{"compound": "Al₃Zr₅N", "space_group": "P6₃/mcm, No. 193", "method": "r2SCAN", "magnetic moment per atom [Bohr magnetons per atom]": 0.0}